When triclinic C10H9CuN3O6PV (P-1, No. 2) is calculated with HSE, the sizes of the largest moments within atomic spheres (Cu) is 0.75 μB.